Formula; System; Theory; Remark; Shift of the vacuum level by the adsorbate (relative to the adsorbate-free surface) [eV]
SiO2(101) (α-cristobalite, single SiOH: 4.9 nm⁻²); adsorbed product of the step O-AlMe2* + NH3 → O-AlMe(NH2)* + CH4 (earlier: AlMe3 monomer binds at O-H and loses Me as CH4), surface coverage 0.61 nm⁻²; r²SCAN on r²SCAN+rVV10 geometries; the product may have lower forms; -0.18
aminated m-HfO2(001) with 3.8 bridging NH2/nm² and 3.8 bridging OH/nm²; reacted HBr (split into Br (on Hf) and H (on O)), surface coverage 0.95 nm⁻²; r²SCAN on r²SCAN+rVV10 geometries; "the surface is metastable, as it has a lower form; other products may be lower"; 0.62
dimerized Si(100) (2×1) fully covered by NH2/H pairs, one per dimer, with the NH2 groups in line along one side of the row; intact adsorbed HfCl4, surface coverage 0.85 nm⁻²; r²SCAN on r²SCAN+rVV10 geometries; -; 1.43
(0001)-oriented α-Al2O3 with its surface hydroxylated to 15.3 bridging OH per nm²; adsorbed product of the step OH* + CF3COOH → O2CCF3* + H2O, surface coverage 0.73 nm⁻²; r²SCAN on r²SCAN+rVV10 geometries; the product may have lower forms; 0.77